| crystal | system | theory | remark | ¹⁷O quadrupole coupling constant (C_Q) [MHz] |
|---|---|---|---|---|
| InGaZnO4 in a low-density amorphous state at 5.53 g/cm³ | O atom (bonded to 1 In, 1 Ga and 1 Zn; 2.62 Å from the defect) at an O vacancy holding two H (charge 0; as two H on metals; the missing O was bonded to 2 In and 1 Zn; nearest metals In at 2.0 Å, Zn at 2.1 Å, In at 2.1 Å, Zn at 3.6 Å and Zn at 3.6 Å) | HSE06 on r2SCAN geometries | such values missed their lab check; a learned potential made the glass | 4.19 |